DFT results

In3Rh4Ta (P4/mmm) by r2SCAN (remark: metallic, and in good metals electrons carry most of the heat) → Pugh ratio (K/G) 2.66, speed of sound (longitudinal) 4.64 km/s, shear sound velocity 2.32 km/s, Debye-averaged speed of sound 2.60 km/s, characteristic Debye temperature Θ 305 K, minimum lattice thermal conductivity 0.80 W m⁻¹ K⁻¹
CrTa4 (I4/m) by r2SCAN → ωp 5.33 eV, root-mean-square Fermi velocity 4.15 ×10⁵ m/s, electrical resistivity times electron MFP 7.57 ×10⁻¹⁶ Ω m², min. plasma freq. 4.52 eV, Drude plasma energy (maximum over directions) 6.66 eV, ρλ product along the best axis 4.99 ×10⁻¹⁶ Ω m²